DFT results

compound & symmetry & system & theory & remark & heat of formation [eV per atom] & measured \\
\hline
ordered Mg$_{0.25}$Cd$_{0.75}$Te & R3m & - & DFT (PBEsol) & - & -0.49 & - \\
B12P6As3Bi2Sb & Pm & - & PET-OMAD-S (machine-learned potential) & - & 0.03 & - \\
ZnGeO3 & Cm & - & DFT (PBEsol) & - & -1.48 & - \\
ordered As$_2$Se$_{0.5}$S$_{2.5}$ & - & freestanding sheet & WC & doubtful: it includes the strain energy of another functional's geometry & -0.08 & - \\
ordered Sn$_{0.5}$Ge$_{0.5}$O$_2$ & P2$_1$/c & - & DFT (PBEsol) & - & -1.75 & - \\
CuInTe2 & P-4m2 & - & PBE+D3(BJ) & - & -0.05 & CuInTe2 (I-42d): formation enthalpy = -107.1 kJ/mol \\
InGaPAs & Pmn21 & - & DFT-LDA & doubtful: it includes the strain energy of another functional's geometry & -0.26 & - \\
InB$_2$N$_3$ & P6$_3$/mcm & - & DFT-LDA & doubtful: it includes the strain energy of another functional's geometry & -0.72 & - \\